First-principles data

## Mg2CrTa2O8 in P-1
r2SCAN+U results
remark: without scattering by spins
BTE-calculated LTC along the a axis at 300 K using r2SCAN+U: 5.52 W/m·K
b-axis κL at 300 K from the phonon BTE with r2SCAN+U: 4.31 W/m·K
c-axis lattice thermal conductivity at 300 K from the Boltzmann transport equation with r2SCAN+U: 3.79 W/m·K
largest eigenvalue of κ_lat (r2SCAN+U, phonon BTE, T = 300 K): 5.74 W/m·K
average κL at 300 K without isotope scattering (r2SCAN+U, phonon BTE): 4.46 W/m·K

## cubic Y2Ni2O7 in Fd-3m, #227
r2SCAN+U results
BTE-calculated LTC along the a axis at 300 K using r2SCAN+U: 10.76 W/m·K
b-axis κL at 300 K from the phonon BTE with r2SCAN+U: 10.76 W/m·K
c-axis lattice thermal conductivity at 300 K from the Boltzmann transport equation with r2SCAN+U: 10.76 W/m·K
largest eigenvalue of κ_lat (r2SCAN+U, phonon BTE, T = 300 K): 10.76 W/m·K
MFP above which phonons contribute half of κL at 300 K from the Boltzmann transport equation with r²SCAN+U: 84.5 nm
average κL at 300 K without isotope scattering (r2SCAN+U, phonon BTE): 10.83 W/m·K

## tetragonal GaMoO4 in I41md, #109
r2SCAN+U results
remark: without scattering by spins
BTE-calculated LTC along the a axis at 300 K using r2SCAN+U: 12.10 W/m·K
b-axis κL at 300 K from the phonon BTE with r2SCAN+U: 12.10 W/m·K
c-axis lattice thermal conductivity at 300 K from the Boltzmann transport equation with r2SCAN+U: 12.30 W/m·K
largest eigenvalue of κ_lat (r2SCAN+U, phonon BTE, T = 300 K): 12.30 W/m·K
average κL at 300 K without isotope scattering (r2SCAN+U, phonon BTE): 12.33 W/m·K

## monoclinic tungsten dioxide
r2SCAN+U results
remark: without scattering by spins
BTE-calculated LTC along the a axis at 300 K using r2SCAN+U: 14.27 W/m·K
b-axis κL at 300 K from the phonon BTE with r2SCAN+U: 25.39 W/m·K
c-axis lattice thermal conductivity at 300 K from the Boltzmann transport equation with r2SCAN+U: 22.74 W/m·K
largest eigenvalue of κ_lat (r2SCAN+U, phonon BTE, T = 300 K): 25.39 W/m·K
average κL at 300 K without isotope scattering (r2SCAN+U, phonon BTE): 21.59 W/m·K

## rhombohedral Mg4MnO5 in R-3m, #166
r2SCAN+U results
remark: without scattering by spins
BTE-calculated LTC along the a axis at 300 K using r2SCAN+U: 16.76 W/m·K
b-axis κL at 300 K from the phonon BTE with r2SCAN+U: 16.76 W/m·K
c-axis lattice thermal conductivity at 300 K from the Boltzmann transport equation with r2SCAN+U: 9.02 W/m·K
largest eigenvalue of κ_lat (r2SCAN+U, phonon BTE, T = 300 K): 16.76 W/m·K
average κL at 300 K without isotope scattering (r2SCAN+U, phonon BTE): 14.94 W/m·K

## rhombohedral Sr6Ni5O15 in R-3, #148
r2SCAN+U results
remark: without scattering by spins
BTE-calculated LTC along the a axis at 300 K using r2SCAN+U: 1.21 W/m·K
b-axis κL at 300 K from the phonon BTE with r2SCAN+U: 1.21 W/m·K
c-axis lattice thermal conductivity at 300 K from the Boltzmann transport equation with r2SCAN+U: 2.18 W/m·K
largest eigenvalue of κ_lat (r2SCAN+U, phonon BTE, T = 300 K): 2.18 W/m·K
average κL at 300 K without isotope scattering (r2SCAN+U, phonon BTE): 1.54 W/m·K